- loss of one O atom from adsorbed HCOOH to the Rh(211) surface, leaving CHOH* and O*, at a chlorine precoverage of 5.6 atoms per nm², 1.07 nm² cell: harmonic transition-state theory on rev-vdW-DF2 (remark: this method missed its lab check on clean surfaces' barriers; the barrier may be too high, as the path starts above the reactants' lowest state) 200 °C forward rate constant, log10(k/s⁻¹) -4.7, 300 °C forward rate constant, log10(k/s⁻¹) -1.8, 400 °C forward rate constant, log10(k/s⁻¹) 0.2, log10 of the reverse rate constant in s⁻¹ at 300 °C, per site at unit coverages 5.4, base-10 logarithm of the reaction probability per incident gas molecule at 300 °C, if not blocked by the layer -13.8
- the reaction Si2Cl6* → SiCl2SiCl3* + Cl* on Si-terminated C54-TiSi2(111) precovered with 3.7 CH3CH(CH3)O per nm², 1.36 nm² cell: harmonic transition-state theory on rev-vdW-DF2 (remark: this method missed its lab check on clean surfaces' barriers; the surface itself rearranges; the barrier may be too low, as DFT didn't follow the whole path; may be too fast, as any rise to the separated fragments isn't counted) 200 °C forward rate constant, log10(k/s⁻¹) 4.8, 300 °C forward rate constant, log10(k/s⁻¹) 6.3, 400 °C forward rate constant, log10(k/s⁻¹) 7.3, base-10 logarithm of the reaction probability per incident gas molecule at 300 °C, if not blocked by the layer -6.1
- reaction Zr(CH3O)(MeCp)2* → Zr(CH3O)(MeCp)* + (MeCp)* on Al-terminated D023-ZrAl3(110): harmonic transition-state theory on rev-vdW-DF2 (remark: this method missed its lab check on barriers; the barrier may be far too high, as the path may not begin at the reactant's lowest pose; no saddle was found on the path) 200 °C forward rate constant, log10(k/s⁻¹) 8.0, 300 °C forward rate constant, log10(k/s⁻¹) 9.1, 400 °C forward rate constant, log10(k/s⁻¹) 9.9, log10 of the reverse rate constant in s⁻¹ at 300 °C, per site at unit coverages 5.7
- surface reaction SiCl3N(CH3)2(a) → N(CH3)2(a) + SiCl3(a) on NiSi(010) terminated by both Ni and Si atoms (cell with b < a < c): harmonic transition-state theory on RPBE//rev-vdW-DF2 (remark: a lower path, on which other bonds change too, may exist; only an estimate, as no saddle converged; the reactant is unbound in this method, so this means little) 200 °C forward rate constant, log10(k/s⁻¹) 4.1, 300 °C forward rate constant, log10(k/s⁻¹) 5.4, 400 °C forward rate constant, log10(k/s⁻¹) 6.2
- the reaction Pt(acac)2* + H* → Pt(acac)* + Hacac* on Pt(111), Hacac: acetylacetone (enol), acac: acetylacetonate: harmonic transition-state theory on RPBE//rev-vdW-DF2 (remark: the saddle is only one stage's, and another may be higher; DFT didn't follow the whole path) common logarithm of the rate constant of the forward reaction in s⁻¹ per site, at 200 °C and unit coverages -4.1, common logarithm of the rate constant of the forward reaction in s⁻¹ per site, at 300 °C and unit coverages -1.2, common logarithm of the rate constant of the forward reaction in s⁻¹ per site, at 400 °C and unit coverages 0.8, log10 of the reverse rate constant in s⁻¹ at 300 °C, per site at unit coverages -6.9
- surface reaction HCN(a) → CN(a) + H(a) on the Si termination of Mo3Si(110) in the presence of 17.7 preadsorbed Si atoms per nm², 1.35 nm² cell: harmonic transition-state theory on r²SCAN+rVV10//rev-vdW-DF2 (remark: the same calculation in rev-vdW-DF2 missed its lab check on clean surfaces' barriers; the surface itself rearranges; the search may have missed a lower arrangement of the layer; the saddle is mainly another motion than the bond's breaking) 200 °C forward rate constant, log10(k/s⁻¹) -0.1, 300 °C forward rate constant, log10(k/s⁻¹) 2.6, 400 °C forward rate constant, log10(k/s⁻¹) 4.4, log10 of the fraction of gas-phase collisions with the surface that lead to reaction at 300 °C -1.8
- reaction MoHCp(CO)* → MoH(Cp)* + CO* on Mo(110): harmonic transition-state theory on RPBE//rev-vdW-DF2 (remark: only an estimate, as no saddle converged) 200 °C forward rate constant, log10(k/s⁻¹) 3.6, 300 °C forward rate constant, log10(k/s⁻¹) 5.4, 400 °C forward rate constant, log10(k/s⁻¹) 6.6
- the reaction (MeCp)* → cyclo[C(CH2)CHCHCHCH]* + H* on Hf/N-terminated HfN(100): harmonic transition-state theory on r²SCAN+rVV10//rev-vdW-DF2 (remark: the same calculation in rev-vdW-DF2 missed its lab check on barriers) 200 °C forward rate constant, log10(k/s⁻¹) 2.6, 300 °C forward rate constant, log10(k/s⁻¹) 4.3, 400 °C forward rate constant, log10(k/s⁻¹) 5.5, log10 of the reverse rate constant in s⁻¹ at 300 °C, per site at unit coverages -2.4
- reaction Ni(CH2CHCH2)(Cp)* → Ni(Cp)* + CH2CHCH2* on Ni-terminated δ-Ni2Si(100) (axes b < a < c) precovered with 1.9 CH2CHCH2 per nm², 1.05 nm² cell: harmonic transition-state theory on optB88-vdW//rev-vdW-DF2 (remark: the same calculation in rev-vdW-DF2 missed its lab check on clean surfaces' barriers; the layer rearranges into a higher form than its reference, and a lower one may exist; an adsorbate's ring lies on the surface, and has nearly left its metal; no saddle was found on the path; may be too fast, as any rise to the separated fragments isn't counted) 200 °C forward rate constant, log10(k/s⁻¹) 8.8, 300 °C forward rate constant, log10(k/s⁻¹) 9.9, 400 °C forward rate constant, log10(k/s⁻¹) 10.6
- the reaction SiHCl3* → SiCl3* + H* on Co/Si-terminated CoSi(100) precovered with 3.2 Me-amd per nm², 1.56 nm² cell, Me-amd: N,N'-dimethylacetamidinate: harmonic transition-state theory on optB88-vdW//rev-vdW-DF2 (remark: the same calculation in rev-vdW-DF2 missed its lab check on clean surfaces' barriers; the layer has a lower arrangement that the search missed; a lower path may have been missed; the saddle is mainly another motion than the bond's breaking; may be too fast, as any rise to the separated fragments isn't counted) 200 °C forward rate constant, log10(k/s⁻¹) 4.3, 300 °C forward rate constant, log10(k/s⁻¹) 5.5, 400 °C forward rate constant, log10(k/s⁻¹) 6.3, base-10 logarithm of the reaction probability per incident gas molecule at 300 °C, if not blocked by the layer -4.5
- splitting of surface-bound MoO2Br2 into adsorbed MoOBr2 and one oxygen adatom on the silicon-terminated (112) face of tetragonal MoSi2 precovered with 19.4 molybdenum atoms per square nanometer, 1.24 nm² cell: harmonic transition-state theory on RPBE//rev-vdW-DF2 (remark: the surface itself rearranges; an adsorbed state may be short-lived; it may split as it lands; the barrier may be far too high, as the path may not begin at the reactant's lowest pose; may be too fast, as any rise to the separated fragments isn't counted) 200 °C forward rate constant, log10(k/s⁻¹) 3.2, 300 °C forward rate constant, log10(k/s⁻¹) 4.9, 400 °C forward rate constant, log10(k/s⁻¹) 6.1
- reaction Ru(cymene)(chd)* + O* → Ru(cymene)* + cyclo[CH(O)CH2CH2CHCHCH]* on Ru(0001) precovered with 7.5 O per nm², 1.59 nm² cell, chd: 1,3-cyclohexadiene, cymene: p-cymene: harmonic transition-state theory on optB88-vdW//rev-vdW-DF2 (remark: the same calculation in rev-vdW-DF2 missed its lab check on clean surfaces' barriers; includes a transfer of charge that depends on the cell, and is probably overstated; the path may rise further; only an estimate, as no saddle converged; may be too fast, as any rise to the separated fragments isn't counted) common logarithm of the rate constant of the forward reaction in s⁻¹ per site, at 200 °C and unit coverages -1.8, common logarithm of the rate constant of the forward reaction in s⁻¹ per site, at 300 °C and unit coverages 0.8, common logarithm of the rate constant of the forward reaction in s⁻¹ per site, at 400 °C and unit coverages 2.6